First-principles data

1. Cu2TaNbO6 in C2/m: PBEsol+U theoretical E_gap 2.10 eV
2. TiTa2C2 in Immm: PET-OMAD-S (machine-learned potential) enthalpy of formation -0.75 eV atom⁻¹
3. K3LaTb2S6 in No. 12: PBEsol theoretical E_gap 0.20 eV
4. B5N4P in I-4m2: SevenNet-l3i5 (machine-learned potential) (remark: doubtful: it relaxed to a cell whose proportions differ from the given one's by over 8%) c44 217.9 GPa, Poisson's ratio (Voigt–Reuss–Hill average) 0.264, HV (empirical estimate) 30.56 GPa, polycrystalline P-wave velocity 13.49 km s⁻¹, transverse elastic wave velocity in the polycrystal 7.645 km s⁻¹, Debye temperature from elastic constants 1338 K